DFT results

Within DFT (r2SCAN), Ho2Th [P-3m1] is found to have a density of 9.91 g/cm3. K2AgAs [Cmcm] was studied in hybrid DFT (HSE06), where its net spin moment equals 0.00 μB/atom. In the lab, Cd0.75Hg0.25Te (alloy, F-43m) shows an optical gap of 1.15 eV (film, electrodeposited as x = 0.72, annealed at 300 C with Hg loss, optical absorption). Within HSE06, with r2SCAN's spin-orbit correction, tetragonal Cd3HgTe4 [I-42m] is found to have a theoretical bandgap of the PV cell absorber of 0.89 eV. Within DFT (r2SCAN), CaZn2O3 [Imm2] is found to have a bulk modulus of 117 GPa.